Compound	Space group	Case	Method	Mean nearest-neighbor separation [Å]	Extent of the slab's atomic coordinates along the surface normal [Å]	Minimum distance between any two atoms [Å]
tetragonal Rb2ClI (110) surface	P4/mmm	5.8 Å film	DFT-r2SCAN	3.391	3.421	3.275
orthorhombic AlCu2Co2 (110) surface	Imm2	6.2 Å film	DFT-PBEsol	2.426	4.567	2.337
tetragonal Os2LuSi2 (100) surface	I4/mmm	8.2 Å film	DFT-PBEsol	2.497	6.366	2.341
In	P63/mmc	(10-10) surface, 11.6 Å film	DFT-PBEsol	3.214	9.214	3.200